Calculated properties

Within r²SCAN, hexagonal ZnWN2 (space group P6_3/mmc, no. 194) is found to have a maximum directional lattice thermal conductivity at 300 K from the Boltzmann transport equation with r2SCAN of 22.28 W/(m K) and a relative increase in r²SCAN κ_lat at T = 300 K on removing phonon-isotope scattering of 6.3 %. orthorhombic CaW2B6 (space group Immm, no. 71) was studied in r²SCAN, with independent particles, where its 365 nm k value of the film equals 1.80 and its real part of the film's complex refractive index at 365 nm equals 2.69. Within r²SCAN, a (001) slab of tetragonal Na2TiGeO5 (space group P4/nmm, no. 129) is found to have an E_surf of 0.71 J m⁻². Within r²SCAN, monoclinic Cu2ZnSiSe3S (space group Cm, no. 8) is found to have a lattice contribution to the thermal conductivity along a at 300 K (Boltzmann transport, r2SCAN functional) of 5.33 W/(m K), a phonon thermal conductivity along b at 300 K from r²SCAN Boltzmann transport calculations of 5.25 W/(m K), a lattice thermal conductivity κL in the c direction at 300 K from the phonon BTE with the r2SCAN functional of 5.28 W/(m K), a κ-weighted median phonon MFP (r2SCAN, BTE, 300 K) of 166.3 nm, an average lattice thermal conductivity κL at 300 K without isotope scattering (Boltzmann transport equation, r2SCAN) of 5.37 W/(m K) and a four-phonon contribution to the total scattering rate of heat-carrying phonons at 300 K (BTE, r2SCAN) of 10.9 %.